Calculated properties

Compound & Space group & System & Method & Result & experimental value \\
\hline
SrEuCuO4 & I4mm & - & LDA & density ρ 7.297 g cm⁻³; mean nearest-neighbour (NN) spacing 2.032 angstrom; cell parameter a 3.740 angstrom; c-axis length 11.95 angstrom; Eu-site bond length averaged over the 9 nearest neighbours 2.520 angstrom & - \\
GaInN4Y2 & Cm & - & PBE & density ρ 6.435 g cm⁻³; mean nearest-neighbour (NN) spacing 2.218 angstrom; cell parameter a 11.04 angstrom; unit-cell parameter b 3.299 angstrom; c-axis length 5.957 angstrom; ∠(a, c) of the conventional cell 95.56 ° & - \\
cubic O3PbTi & Pm-3m & started as Pm-3m & PBEsol & density ρ 8.345 g cm⁻³; mean nearest-neighbour (NN) spacing 2.123 angstrom; cell parameter a 3.921 angstrom; shortest Pb–X distance (X any atom) 2.773 angstrom & a = 3.97 Å (cubic); O3PbTi (P4mm): density 7.9 g/cm³ (single crystal) \\
FeCo3 & Pm-3m & - & PBEsol & density ρ 9.141 g cm⁻³; mean nearest-neighbour (NN) spacing 2.463 angstrom; cell parameter a 3.483 angstrom; shortest Co–X distance (X any atom) 2.463 angstrom & - \\